Calculated properties

[PBE0-D3(BJ)/SMD//B3LYP-D4 with no outer waters and a literature proton hydration energy] aqueous equilibrium [Zr(OH)4(H2O)2] + H3P2O7⁻ + H⁺ ⇌ [Zr(P2O7)(H2O)6], ligand, in any protonation state: pyrophosphate (remark: not checked against measurements, and ωB97M-V/SMD's mean absolute error on binding constants is 9.3 log units): log K value for the reaction at 25 °C = 17.0
[r2SCAN-D4/SMD//B3LYP-D4 with no outer waters] [Zr(OH)2(H2O)6]²⁺ + C2H5NO2 = [Zr(C2H4NO2)(OH)(H2O)4]²⁺ + 3 H2O (aqueous), ligand, in any protonation state: acetohydroxamate (remark: not checked against measurements, and ωB97M-V/SMD's mean absolute error on binding constants is 9.3 log units): log K value for the reaction at 25 °C = 12.0
[ωB97M-V/SMD//B3LYP-D4 with 12 explicit outer waters] aqueous-phase complexation reaction Pt(OH)4(H2O)2 + C2H5NO2 ⇌ Pt(C2H4NO2)(OH)3(H2O) + 2 H2O, ligand, in any protonation state: glycinate (remark: not checked against measurements, and ωB97M-V/SMD's mean absolute error on binding constants is 2.5 log units): log K value for the reaction at 25 °C = 11.8, standard-state reaction Gibbs free energy (25 °C) = -67.1 kJ/mol
[ωB97M-V/SMD//B3LYP-D4 with no outer waters] aqueous [As(C2O4)(OH)4]⁻ + C2H2O4 ⇌ [As(C2O4)2(OH)2]⁻ + 2 H2O, ligand, in any protonation state: oxalate (remark: not checked against measurements, and ωB97M-V/SMD's mean absolute error on binding constants is 9.3 log units): log K value for the reaction at 25 °C = 3.6, standard-state reaction Gibbs free energy (25 °C) = -20.7 kJ/mol
[r2SCAN-D4/SMD//B3LYP-D4 with 12 explicit outer waters] aqueous-phase complexation reaction Mo(OH)4(H2O)2 + C2H2O4 ⇌ Mo(C2O4)(OH)2(H2O)2 + 2 H2O, ligand, in any protonation state: oxalate (remark: not checked against measurements, and ωB97M-V/SMD's mean absolute error on binding constants is 2.5 log units): log K value for the reaction at 25 °C = 10.6
[ωB97M-V/C-PCM//B3LYP-D4 with no outer waters] [VO(C6H5O2)(OH)(H2O)2]⁺(aq) + C6H6O2(aq) ⇌ [VO(C6H5O2)2(H2O)2]⁺(aq) + H2O, ligand, in any protonation state: catecholate (remark: not checked against measurements, and ωB97M-V/SMD's mean absolute error on binding constants is 9.3 log units): log K value for the reaction at 25 °C = 0.0
[PBE0-D3(BJ)/SMD//B3LYP-D4 with 12 explicit outer waters] the aqueous equilibrium [Pt(OH)4(H2O)2] + C3H4N2 ⇌ [Pt(C3H4N2)(OH)4(H2O)] + H2O, ligand, in any protonation state: pyrazole (remark: not checked against measurements, and ωB97M-V/SMD's mean absolute error on binding constants is 2.5 log units): log K value for the reaction at 25 °C = 8.3
[PBE0-D3(BJ)/SMD//B3LYP-D4 with 12 explicit outer waters] equilibrium in water between reactants [TaO(C2H4NO2)(OH)3]⁻ + C2H5NO2 and products [TaO(C2H4NO2)2(OH)2]⁻ + H2O, ligand, in any protonation state: glycinate (remark: not checked against measurements, and ωB97M-V/SMD's mean absolute error on binding constants is 2.5 log units): log K value for the reaction at 25 °C = -0.9
[PBE0-D3(BJ)/SMD//B3LYP-D4 with 12 explicit outer waters] the aqueous equilibrium [CrO2(OH)2] + C2H2O4 ⇌ [CrO2(C2O4)(H2O)2], ligand, in any protonation state: oxalate (remark: not checked against measurements, and ωB97M-V/SMD's mean absolute error on binding constants is 2.5 log units; a species often fell apart among outer waters; a species may have a lower form): log K value for the reaction at 25 °C = -6.6